Calculated properties

With LC-ωPBE-D3(BJ)/SMD//B3LYP-D4, we obtain for neutral Ge–Si bond hydrolysis in Ge(SiH3)2(OH)–SiH3 (SiGe cluster model) in water (3 further explicit waters, in pure water, direct path with no adduct) (remark: this method missed its lab check) a ΔG(separated reactants → reactant complex) at 25 °C of 10.7 kJ/mol, a Gibbs energy at 25 °C of the activated complex (forming Ge···O, breaking Ge···Si, transfer of H) minus that of the isolated reactants of 174.6 kJ/mol and a product-complex free energy at 25 °C, referenced to the free reactants of 7.3 kJ/mol.